First-principles data

r2SCAN+rVV10 run on W(110) (clean surface), HfI4 adsorbed on a full inhibitor layer of ethanol (bound by EtOH → C2H5O* + ½ H2; 6.7 per nm²), A = 1.48 nm² per cell finished: d_min(I_molecule–H_inhibitor) = 3.20 Å, Hf height of the precursor above the pristine layer's top heavy atom = 3.2 Å, net molecular charge in the adsorbed state (Bader partitioning) = -0.12 e
r2SCAN+rVV10 run on bare Cu(111), HfI4 adsorbed on a full inhibitor layer of ethanol (bound by EtOH → C2H5O* + ½ H2; 4.7 per nm²), 1.48 nm² cell finished: d_min(I_molecule–H_inhibitor) = 3.18 Å, Hf height of the precursor above the pristine layer's top heavy atom = 3.8 Å, net molecular charge in the adsorbed state (Bader partitioning) = -0.02 e
r2SCAN+rVV10 run on Ru(0001) (clean surface), HfI4 adsorbed on a full inhibitor layer of (dimethylamino)trimethylsilane (bound by SiMe3(NMe2) → SiC5H14N* + ½ H2; 1.9 per nm²), A = 1.57 nm² per cell finished: d_min(I_molecule–H_inhibitor) = 3.20 Å, Hf height of the precursor above the pristine layer's top heavy atom = 3.3 Å, net molecular charge in the adsorbed state (Bader partitioning) = -0.07 e